When hexagonal Pt₆PbSi₂ (space group P6̄2m) is calculated with DFT (PBEsol), the E_form is -0.32 eV atom⁻¹.